Calculated properties

## MoOCl4* scission to MoOCl3* + Cl* on Si-terminated Mo3Si (110) precovered by 7.4 Cl nm⁻², 1.35 nm² cell
r2SCAN+rVV10//rev-vdW-DF2 results
remark: the same calculation in rev-vdW-DF2 missed its lab check on clean surfaces' barriers; the layer rearranges into a higher form than its reference, and a lower one may exist; any barrier to entering the layer is left out; only an estimate, as no saddle converged
E_TS − E(gas-phase reactant): -0.02 eV

## amorphous In-Ga-O with In:Ga = 1:1, Ga atom (bonded to 4 O; 3.97 Å from the defect) at an O vacancy with one H 2.6 Å away (charge -1; as H on metal; the missing O was bonded to 2 In and 1 Ga; the metals nearest to the vacant site are Ga at 1.6 Å, In at 1.9 Å, In at 2.0 Å, Ga at 3.6 Å and In at 3.7 Å)
LAK on r2SCAN geometries results
remark: such values missed their lab check; a learned potential made the glass; metals trap two of the electrons, and in HSE06 such forms are almost never as stable as charge +1
C_Q(⁷¹Ga): -20.5 MHz

## Bi/Li-substituted BaTiO3 in the perovskite structure (1 Ba-site Bi and 1 Ba-site Li per 8 f.u.), lowest arrangement found, stress-free, space group P4mm, pseudocubic axes a ≤ b ≤ c
r2SCAN+rVV10 results
remark: this method missed its lab check; the cell is polar, so this may be a frozen ferroelectric's response
soft-mode frequency (E ∥ a): 83 1/cm
soft TO mode frequency for E ∥ b: 83 1/cm
polar soft-mode frequency ω_SM along c: 179 1/cm
Δε_soft/ε_ion along a: 0.39
fractional soft-mode contribution to ε_ion along b: 0.39
relative contribution of the soft mode to the lattice dielectric constant along c: 0.30

## 4H-CSi, (P_Si–Mg_Si) defect complex, 4H polytype, charge +1, spin 1, on the quasi-cubic site of Si and the quasi-cubic site of Si, about C1 symmetry, nucleus: Si with 4 C at 1.85 to 1.88 Å, 1.85 Å from the atom with the most spin
DD-PBE0 on HSE06 geometries results
atomic spin population (Voronoi partitioning): 0.003 electrons

## H adatom on Al/Ir-terminated IrAl(110) with 2.9 CH2CHCH2 per nm² preadsorbed, 1.02 nm² cell
RPBE//rev-vdW-DF2 results
remark: the same calculation in rev-vdW-DF2 missed its lab check on clean surfaces
formation energy referenced to gas-phase H2: -0.53 eV
change in adsorption energy relative to the clean surface (positive = weaker binding): -0.01 eV

## rock salt ZnO with Se on 2.08% of the anion sites, stress-free, Zn48O47Se cell
DFT (LDA) results
remark: the same calculation in r2SCAN+rVV10 missed its lab check
E − E_wz: 244.5 meV per formula unit

## P21/c-phase HfO2 with 3.12% of the cation sites taken by La and 1.56% of the anion sites taken by H, stress-free, one quasi-random Hf31LaO63H cell
r2SCAN+rVV10 results
La effective coordination number: 6.6
mean La bond length: 2.326 Å
Hf effective coordination number: 6.7
mean Hf bond length: 2.126 Å
O effective coordination number: 3.4
mean O bond length: 2.131 Å

## the transition state of the gas-phase protolysis Ni(CH2CHCH2)Cp + CH3SH → Ni(CH2CHCH2)(CH3S) + CpH, singlet path
ωB97X-D3(BJ) results
absolute value of the imaginary frequency: 841 1/cm
q_Hirshfeld (first reactant fragment): 0.01 e

## Mo5Si3 (I4/mcm), W5Si3-type structure, in tension along [001], other stresses relaxed
DFT-r2SCAN results
remark: past the first instability in r2SCAN
lateral strain normal to both the tensile axis and [100] at 25% elongation: -4.8 %
lateral strain normal to both the tensile axis and [100] at 27.5% elongation: -5.1 %
lateral strain normal to both the tensile axis and [100] at 30% elongation: -5.4 %
lateral strain normal to both the tensile axis and [100] at 32.5% elongation: -5.7 %
lateral strain normal to both the tensile axis and [100] at 35% elongation: -6.0 %
lateral strain normal to both the tensile axis and [100] at 37.5% elongation: -6.3 %

## reaction Co(tmeda)Cl2* → Co(tmeda)Cl* + Cl* on Co/Si-terminated CoSi(100) precovered with 5.1 CH3 per nm², 1.56 nm² cell, tmeda: tetramethylethylenediamine
optB88-vdW//rev-vdW-DF2 results
remark: the same calculation in rev-vdW-DF2 missed its lab check on clean surfaces' barriers; the barrier may be too high, as the path starts above the reactants' lowest state
activation energy from the adsorbed reactant: 0.81 eV
E_TS − E(gas-phase reactant): -1.37 eV

## GaN(0001) with OH on 75% and H2O on 25% of the top-layer Ga atoms, reaction O-H* + ZnEt2 → O-ZnEt* + C2H6 (first ligand exchange), 1.05 nm² cell
r2SCAN+rVV10 results
remark: other bonds change too; the polar slab has an unscreened field; the saddle covers only a later part of the step
zero-point vibrational correction to E_a, from the start of the path: 0.00 eV
change in the transition-state energy on including ZPE, versus separated reactants: 0.03 eV

## amorphous InGaZnO4 with 6.9 OH per nm², C atom (in C12H29N3Ta; bonded to 2 H, N and C; one of 4 alike) of the adsorbed product of the step O-H* + Ta(NtBu)(NEt2)3 → O-Ta(NtBu)(NEt2)2* + HNEt2, coverage 0.86 per nm²
r2SCAN+rVV10 results
remark: one small patch, and a learned potential made the glass; the surface is metastable, as it has a lower form; the product may have lower forms
interatomic distance between bonded C and H atoms: 1.09 Å
interatomic distance between bonded C and N atoms: 1.49 Å
bond length d(C-C): 1.52 Å
perpendicular height above the outermost heavy atom of the adsorbate-free substrate: 1.5 Å